Compound	Theory	Shortest adsorbate-to-substrate C–Ru bond distance [Å]	Shortest adsorbate-to-substrate H–Ru bond distance [Å]	Longest intra-adsorbate C-C bond length [Å]	Intramolecular C–H bond length of the adsorbed species [Å]
c-C(CH2CH3)CH2CH2CHCH/Ru(10-11)	rev-vdW-DF2	2.17	1.84	1.54	1.20